First-principles data

When NpNb2O8 [C2/m] is calculated with r²SCAN, the net magnetization is 0.00 μB/atom.

We ran r²SCAN on Y2ScP3 [I4/mmm] and found that its imaginary dielectric function ε2 (interband only) at 3 eV is 10 and its imaginary dielectric function ε2 (interband only) at 5 eV is 8.0.

We ran r²SCAN+rVV10 shifted to the HSE06 gap on In(SH)Se [Cmc21] and found that its long-wavelength refractive index is 2.47, its high-frequency dielectric constant is 6.09, its refractive index at a wavelength of 589 nm is 2.66, its long-wavelength refractive-index anisotropy is 0.103, its Δn(589 nm) is 0.182 and its energy at which direct absorption first reaches 1 per micrometre is 2.47 eV.

We ran r²SCAN+rVV10 on TlHBr [Immm] and found that its average atomic basin volume of thallium from Bader analysis is 32.9 Å^3, its average atomic basin volume of hydrogen from Bader analysis is 8.0 Å^3 and its average atomic basin volume of bromine from Bader analysis is 38.1 Å^3.

When La2Pd6GaB [Pmmn] is calculated with r²SCAN, the average volume per atom is 18.4 Å^3/atom.

We ran r²SCAN on ScCu3Zn2 [P63/mmc] and found that its imaginary dielectric function ε2 (interband only) at 0.5 eV is 89, its imaginary dielectric function ε2 (interband only) at 0.75 eV is 61, its imaginary dielectric function ε2 (interband only) at 1 eV is 35, its imaginary dielectric function ε2 (interband only) at 1.25 eV is 21, its imaginary dielectric function ε2 (interband only) at 1.5 eV is 16 and its imaginary dielectric function ε2 (interband only) at 2 eV is 12.

We ran r²SCAN+U shifted to the HSE06 gap on SmMnTeO6 [Cc] and found that its n(589 nm) at 10° from c is 1.92, its nb(589 nm) is 2.00 and its principal refractive index at 589 nm (axis close to the bc-plane normal) is 2.06.

We ran r²SCAN on Mg3Zn9Ga2 [Immm] and found that its free-carrier plasma frequency is 6.82 eV, its rms Fermi velocity ⟨v_F²⟩^(1/2) is 10.7 ×10⁵ m/s, its resistivity–mean free path product (ρλ) is 11.9 ×10⁻¹⁶ Ω m², its lowest Drude plasma frequency is 6.13 eV, its highest plasma frequency ωp in any direction is 7.55 eV and its ρλ product along the best axis is 9.76 ×10⁻¹⁶ Ω m².